According to r2SCAN+rVV10, atomic Cl adsorbed on fluorinated monoclinic ZrO2(001), with 7.5 bridging F per nm² (surface coverage 0.93 /nm²) has a d_min(Cl_ads-Zr_surf) of 2.58 Å.